{"compound": "tetragonal AlGa4Sb5 (100) surface", "space_group": "No. 119", "system": "8.7-Å-thick slab", "method": "LDA", "E_vac − E_CBM [eV]": 4.22}
{"compound": "CuFeCoSn2", "space_group": "Pmma", "method": "PET-OMat-S (machine-learned potential)", "ΘD (elastic) [K]": 340.9}
{"compound": "orthorhombic PtSnS2Te2 (010) surface", "space_group": "No. 44", "system": "7.8-Å-thick slab", "method": "N12", "E_vac − E_CBM [eV]": 4.51}
{"compound": "Ba5Pd2Sn", "space_group": "Fmmm", "system": "K substituting for Ba (site 3 of 3), 1 in 20", "method": "r2SCAN", "remark": "doubtful: the moment doesn't fit the electron count, so bands are partly filled on this k-mesh", "total magnetization of the cell [Bohr magnetons]": 2.888, "maximum local spin moment [Bohr magnetons]": 0.059}
{"compound": "orthorhombic Ga3In3As4Sb2", "space_group": "No. 25", "system": "neutral antimony antisite on the gallium site (SbGa) (site 3 of 3), 24-site supercell", "method": "r2SCAN", "average displacement of first-nearest-neighbor atoms away from the defect site [Å]": 0.227, "maximum host-atom displacement [Å]": 0.351}
{"compound": "rhombohedral SrHfO3 (strontium hafnium oxide)", "space_group": "No. 167", "system": "neutral vacant oxygen site (VO), 30-site supercell", "method": "r2SCANh", "calculated widest band gap in the vicinity of the Fermi level [eV]": 2.946, "calculated HOMO-LUMO energy gap ΔEHL [eV]": 1.810, "expt.": "undoped SrHfO3 (cubic perovskite, Pm-3m): band gap 6.1 eV"}
{"compound": "orthorhombic SnPb4Se5", "space_group": "No. 71", "method": "PBEsol", "Hill-averaged shear modulus GH [GPa]": 29.86, "Young's modulus (Voigt–Reuss–Hill average) [GPa]": 75.63, "isotropic Poisson ratio (VRH)": 0.266, "polycrystalline longitudinal sound velocity [km/s]": 3.431, "transverse elastic wave velocity in the polycrystal [km/s]": 1.936, "ΘD (elastic) [K]": 211.2}
{"compound": "trigonal TlHgRbCl6", "space_group": "No. 149", "system": "neutral thallium self-interstitial (Tl_i), 27-site supercell", "method": "HSE06", "calculated widest band gap in the vicinity of the Fermi level [eV]": 2.653, "calculated HOMO-LUMO energy gap ΔEHL [eV]": 0.000}
{"compound": "PdAu", "space_group": "R-3m", "system": "Cu substituting for Au, 1 in 16", "method": "PBEsol", "D(E) averaged from about 0.4 eV below to about 0.4 eV above EF [states/eV per atom]": 0.766}
{"compound": "rock-salt magnesium selenide", "method": "r2SCAN", "strong-absorption edge at α = 10 × 10⁴ cm⁻¹ [eV]": 4.267, "reflectance (589 nm) [%]": 19.30, "index of refraction n for 589 nm light": 2.567, "absorption index k at 589 nm": 0.000, "index of refraction n for 193 nm light": 2.133, "absorption index k at 193 nm": 2.381, "expt.": "refractive index 2.44 (rock salt, at 589 nm)"}
{"compound": "tetragonal Ga5IrU", "space_group": "No. 123", "method": "CAM-B3LYP", "remark": "doubtful", "calculated widest band gap in the vicinity of the Fermi level [eV]": 1.089, "calculated HOMO-LUMO energy gap ΔEHL [eV]": 1.089}
{"compound": "tetragonal SnHf8 (100) surface", "space_group": "No. 139", "system": "18.9-Å-thick slab", "method": "vdW-DF-C09", "remark": "doubtful: it includes the strain energy of another functional's geometry", "surface energy per unit area [J/m^2]": 2.45}
{"compound": "hexagonal SnInNi6", "space_group": "No. 187", "system": "neutral boron in an interstitial position (B_i), 24-site supercell", "method": "r2SCAN", "D(E) averaged from about 0.4 eV below to about 0.4 eV above EF [states/eV per atom]": 0.708}
{"compound": "monoclinic SnZrSe4", "space_group": "No. 12", "method": "r2SCAN+D3(BJ)", "average volume per atom [Å³/atom]": 26.1}
{"compound": "MgZn2O3", "space_group": "P-3m1", "system": "(11-20) surface, 7.5 Å film", "method": "PBEsol", "ionisation energy [eV]": 4.80}
{"compound": "Y4Zn2Ge2AsN7", "space_group": "Cm", "system": "close pair", "method": "PBEsol", "calculated widest band gap in the vicinity of the Fermi level [eV]": 0.456, "calculated HOMO-LUMO energy gap ΔEHL [eV]": 0.456}